Computed values

Q: What does r²SCAN give for Bi on Ga's site in beta-Ga2O3 [C2/m] (on the Ga site with 6 O neighbours at a mean 2.00 Å, net spin 1 μB at charge +1 and 0 μB at charge 0) (remark: such barriers missed their lab check, and real ones can be far lower)?
A: The ΔE_b for electron capture, q = +1 (classical, from potential energy curves along the configuration coordinate) is 0.20 eV and the Marcus barrier for conduction-band electron capture by the +1 charge state is 0.21 eV.

Task: estimate the HISS result for Si_Al in alpha-Al2O3 (net magnetization 1 μB (q = 0), 0 μB (q = -1), metastable geometry for q = 0) (remark: it has rearranged away from the named sites; one charge is never the lowest (negative U); such barriers missed their lab check, and real ones can be far lower).
Answer: ΔE_b for electron capture, q = 0 (classical, from potential energy curves along the configuration coordinate) 0.06 eV, Marcus barrier for conduction-band electron capture by the 0 charge state 0.07 eV and E_b (Marcus), hole capture, q = -1 2.12 eV

Q: What does r²SCAN give for the N_O–Ta_Hf pair in monoclinic HfO2 (oxygen site having 3 hafnium neighbours, mean distance 2.08 Å, excess of spin-up over spin-down worth 1 μB at charge +3 and 0 μB at charge +2, charge +2 relaxed to a metastable form) (remark: one charge is never the lowest (negative U); the pair isn't bound at some charges; such barriers missed their lab check, and real ones can be far lower)?
A: The ΔE_b for electron capture, q = +3 (classical, from potential energy curves along the configuration coordinate) is 1.42 eV and the Marcus barrier for conduction-band electron capture by the +3 charge state is 1.19 eV.

Q: What does HISS give for Hg_Mg in MgO (spin state with total moment 1 μB for defect charge -1 and 0 μB for defect charge -2) (remark: such barriers missed their lab check, and real ones can be far lower)?
A: The ΔE_b for electron capture, q = -1 (classical, from potential energy curves along the configuration coordinate) is 0.00 eV and the Marcus barrier for conduction-band electron capture by the -1 charge state is 0.00 eV.

Task: estimate the HSE result for Al_C in 4H-SiC [P6_3mc] (k-type C site, M = 1 μB (q = +2), M = 2 μB (q = +1), metastable structure at q = +1) (remark: the same atoms are lower as another defect; the spin is unsure; a lower electronic state was found; the carrier changes its orbital on the way; from an extrapolated curve; such barriers missed their lab check, and real ones can be far lower).
Answer: classical hole trapping barrier from configuration-coordinate potential energy curves, defect charge +1 before capture 0.00 eV

Task: estimate the r²SCAN result for the Bi_Si–Bi_Si pair in Si (spin state with total moment 1 μB for defect charge +1 and 0 μB for defect charge 0) (remark: one charge is never the lowest (negative U); it has rearranged away from the named sites; the pair isn't bound at some charges; one vibration describes it poorly; from an extrapolated curve; such barriers missed their lab check, and real ones can be far lower).
Answer: ΔE_b for electron capture, q = +1 (classical, from potential energy curves along the configuration coordinate) 0.00 eV and classical hole trapping barrier from configuration-coordinate potential energy curves, defect charge 0 before capture 0.17 eV

Q: What does r²SCAN give for the Sc_Ga–N_i pair in GaN (spin state with total moment 2 μB for defect charge +1 and 1 μB for defect charge 0) (remark: from an extrapolated curve; such barriers missed their lab check, and real ones can be far lower)?
A: The ΔE_b for electron capture, q = +1 (classical, from potential energy curves along the configuration coordinate) is 0.03 eV and the classical hole trapping barrier from configuration-coordinate potential energy curves, defect charge 0 before capture is 0.00 eV.

Q: What does HSE give for Co on Y's site in cubic Y2O3 [Ia-3] (on the Y site with 6 O neighbours at a mean 2.28 Å, net spin 4 μB at charge 0 and 3 μB at charge -1) (remark: the carrier changes its orbital on the way; a real capture probably passes through an excited state; such barriers missed their lab check, and real ones can be far lower)?
A: The ΔE_b for electron capture, q = 0 (classical, from potential energy curves along the configuration coordinate) is 1.27 eV and the Marcus barrier for conduction-band electron capture by the 0 charge state is 1.25 eV.